DFT results

compound & system & method & remark & result \\
\hline
non-crystalline Ga-Zn oxide of metal composition Ga:Zn = 2:1 & O atom (bonded to 3 Ga; 3.56 Å from the defect) at interstitial H (charge -1; as a hydroxyl; nearest metals Ga at 2.4 Å, Ga at 2.4 Å, Ga at 2.5 Å, Ga at 2.5 Å and Ga at 2.6 Å) & r2SCAN & not checked against measurements; a learned potential made the glass; metals trap two of the electrons, and in HSE06 such forms are almost never as stable as charge +1; without the cell's charged background, about 0.2 eV higher per unit of positive charge; with the core hole its sign may differ & O 1s XPS binding energy shift (initial-state approximation) referenced to the mean of all O sites in the defect-free film -0.22 eV; initial-state oxygen 1s core-electron binding energy minus that of the same atom without the defect -0.13 eV \\
slab of Si(001) with an otherwise unterminated 2×1 surface & loss peak (mostly the Ge-H stretch of GeH bonded to three Si) in the infrared difference spectrum (after less before, reacting groups only, field normal to the surface, 20 cm-1 line width) of the step Cl* + H* → HCl(g) (at neighbouring atoms of two dimers in one row (Si-Cl and Ge-H)), cell covering 2.4 square nanometres & r2SCAN+rVV10 & not checked against measurements; this method's intensities are noisy on Si and Ge, and weak ones by twofold or more; the product may have lower forms & IR band strength lost per cell, taken as that of one line with the same peak amplitude 17 km/mol \\